First-principles data

Task: estimate the r2SCAN meta-GGA result for H6P2Si3 (#199).
Answer: volume 22 Å³/atom

Task: estimate the r2SCAN meta-GGA result for Eu-124 (Ba2Cu4EuO8).
Answer: density 6.59 g/cm³, energy above competing phases -16 meV/atom, cohesive energy 4.76 eV/atom and states at Fermi level 0.14 per eV per atom

Task: estimate the r2SCAN meta-GGA result for B2C8Hf9 (#166).
Answer: density 12.45 g/cm³, energy above competing phases 18 meV/atom, cohesive energy 7.94 eV/atom and states at Fermi level 0.14 per eV per atom

Task: estimate the DFT (PBE) result for MgO4Sc2 (#227).
Answer: density 3.47 g/cm³, energy above competing phases 29 meV/atom and cohesive energy 6.45 eV/atom

Task: estimate the r2SCAN meta-GGA result for Bi2MgMnSr (#164).
Answer: largest atomic moment 4.37 μB, magnetisation 0.00 T and lead of parallel spins over the best other order -175 meV per magnetic atom

Task: estimate the r2SCAN meta-GGA result for AsNbZr (#62).
Answer: net moment 0.0 μB/atom

Q: What does r2SCANh give for HLuO2 (#62)?
A: The computed band gap is 5.3 eV.

Q: What does r2SCAN meta-GGA give for Fe3Ir2 (#166)?
A: The energy of formation is -0.1 eV/atom.

Q: What does r2SCAN meta-GGA give for FOTi (#123) (remark: the magnetic order is undecided)?
A: The largest atomic moment is 0.22 μB, the magnetisation is 0.00 T, the size of the spin polarisation at Fermi level is 0.0 % and the lead of parallel spins over the best other order is -3 meV per magnetic atom.

Task: estimate the r2SCAN meta-GGA result for NiAs-type MgS.
Answer: computed band gap 4.1 eV

Q: What does r2SCAN meta-GGA give for ScSi2Ti (#57)?
A: The density is 3.78 g/cm³, the energy above competing phases is 28 meV/atom, the cohesive energy is 5.32 eV/atom and the states at Fermi level is 0.42 per eV per atom.

Task: estimate the r2SCAN meta-GGA result for Sr3AgFe2O8 (Pmm2).
Answer: volume 13 Å³/atom

Q: What does r2SCAN0 give for BeO3Si (#57)?
A: The computed least direct gap is 9.01 eV, the density is 2.74 g/cm³ and the energy above competing phases is 26 meV/atom.

Task: estimate the HSE06+D3 result for Hg3AsS4Cl (P63mc).
Answer: net moment 0.0 μB/atom

Q: What does HSE06 hybrid DFT give for Cs3F4Tl (#139)?
A: The computed band gap is 5.5 eV.

Task: estimate the r2SCAN+U result for CoFe2Li3O6 (#12).
Answer: volume 9 Å³/atom